Sb2F7(011) slab [P2_1/m, #11], top layer half a layer of F, then half a layer of F and F, from the bulk band edges; HSE; ionization potential 9.3 eV